Computed values

| crystal | space group | system | method | remark | result |
|---|---|---|---|---|---|
| AuAg2Na3F6 | #12 | biaxial ε_∥ = +1.6%, (001) plane | rev-vdW-DF2 | - | mean atomic volume 16.0 Å3/atom |
| WO2F2 | #63 | - | HSEsol | - | theoretical smallest direct gap 5.461 eV |
| InYO2S | #99 | - | DD-RSH-CAM | - | theoretical smallest direct gap 3.917 eV |
| Al3InAsSb3 | #160 | - | PET-OMAD-S (machine-learned potential) | - | bulk elastic modulus 50 GPa |
| CdRb2F2Cl2 | #139 | under 6 GPa | r²SCAN | - | mean atomic volume 20.7 Å3/atom |
| BaScGeF | P4/nmm | on the lattice of BaAlGeF | r²SCAN | - | mean distance to the closest neighbouring atom 2.630 angstrom; average Sc-site bond length (4 nearest neighbors) 2.671 angstrom |
| Pt2MnHf | #139 | - | GGA-PBEsol | - | density of states N(E) averaged over approximately E_F ± 0.2 eV 0.654 states/eV per atom; ⟨v_F⟩ 4.289 10⁵ m/s; spin polarisation near the Fermi level -48.59 %; Voigt–Reuss–Hill shear modulus 88.50 GPa; E_VRH 231.6 GPa; elastic modulus C11 262.4 GPa |
| ZnSr2O3 | #62 | - | GW (G0W0 from r2SCAN) | - | theoretical smallest direct gap 4.468 eV |
| Li2O | #62 | uniaxial strain ∥ [010]: +1%, transverse dimensions constant | HISS | - | theoretical smallest direct gap 8.478 eV |
| ZrIn2F6 | #164 | - | DFT-LDA | - | E_form -2.97 eV/atom |
| MnAsS4 | #12 | - | MS-PBEl | - | magnetic moment 0.38 μ_B/atom |
| AuCs3I2 | #139 | - | HSE | - | lowest optical phonon frequency at Γ (imaginary shown as negative) 16.80 cm-1 |
| R-phase FeBiO3 | - | biaxial ε_∥ = -2%, (0001) plane | HSE | - | theoretical E_gap 3.56 eV |
| Al4InP3As2 | #160 | under 4.5 GPa | DFT-LDA | - | mean atomic volume 20.8 Å3/atom |
| NbVP2 | #26 | cell parameters taken from VWP2 | N12 | - | density of states N(E) averaged over approximately E_F ± 0.2 eV 0.393 states/eV per atom |
| CdMgSSe | #25 | under 1 GPa | HSE | - | theoretical smallest direct gap 2.693 eV |
| AlBN2 | #115 | - | GGA-PBEsol | doubtful | lattice thermal conductivity parallel to c (300 K) 98.34 W m⁻¹ K⁻¹ |
| Zr2Ti2GeSi | P4mm | +1% biaxial strain in the (001) plane | PET-OMat-S (machine-learned potential) | - | lowest optical phonon frequency at Γ (imaginary shown as negative) 122.8 cm-1 |
| PbSr3O4 | #107 | - | HSE | - | theoretical E_gap 3.10 eV |
| Ga4Cu2Fe | #139 | biaxial ε_∥ = -3%, (100) plane | r²SCAN | without LO-TO splitting | top zone-centre optical mode 333 cm-1 |
| Ag2SiS3 | #9 | under 8 GPa | r2SCANh | - | theoretical smallest direct gap 3.030 eV |
| ZnRbAs | #194 | - | GGA-PBEsol | doubtful: the gap is so narrow that the bands may be inverted | directional harmonic mean hole mass ⟨1/m_h*⟩⁻¹ 0.067 m0 |
| Ca2LiPO | #123 | - | MACE-MPA-0 (machine-learned potential) | - | Voigt–Reuss–Hill shear modulus 45.13 GPa; E_VRH 109.3 GPa; elastic modulus C11 124.9 GPa; elastic modulus C12 37.38 GPa; elastic modulus C13 30.41 GPa; elastic modulus C33 121.0 GPa |
| PbHgSeTe | P-6m2 | - | optB88-vdW | - | density of states N(E) averaged over approximately E_F ± 0.2 eV 0.125 states/eV per atom |
| Al2Cd3ZnSr2Si2 | #5 | - | PET-OMat-S (machine-learned potential) | - | Voigt–Reuss–Hill shear modulus 32.91 GPa; E_VRH 80.72 GPa; Poisson's ratio (Voigt–Reuss–Hill average) 0.226; longitudinal wave speed c_L in a polycrystal 4.314 km/s; transverse acoustic velocity v_T in polycrystalline form 2.566 km/s; θ_D from the mean sound velocity 298.0 K |
| Ba2ZnH6 | P-3m1 | +1.2% biaxial strain in the (0001) plane | r2SCAN+D4 | - | ΔE vs. the undeformed cell 1.345 meV/atom; average in-plane normal stress (+ tensile, − compressive) 1.346 GPa |
| Zn2Pd3CdMg2 | #71 | - | r²SCAN | - | lowest optical phonon frequency at Γ (imaginary shown as negative) 79.41 cm-1 |
| BaAl2Zn2 | I4/mmm | - | GGA-PBEsol | - | elastic modulus C33 85.91 GPa; elastic modulus C44 50.84 GPa; free-carrier plasma energy averaged over all directions 5.330 eV; in-plane Drude plasma frequency 5.668 eV; unscreened plasma frequency along c 4.581 eV; mean ρ_0 × λ over crystal directions 13.25 10⁻¹⁶ Ω m² |
| Bi2MgBa2 | #36 | - | AK13 | - | directional harmonic mean hole mass ⟨1/m_h*⟩⁻¹ 0.405 m0 |
| AlNaCs2Cl6 | #225 | - | TPSSh | - | theoretical E_gap 5.32 eV |
| Ag2ScSi2 | #139 | - | HISS | without LO-TO splitting | top zone-centre optical mode 553 cm-1 |
| SnSr3BaGe3 | #25 | - | vdW-DF-cx | - | E_form -0.76 eV/atom |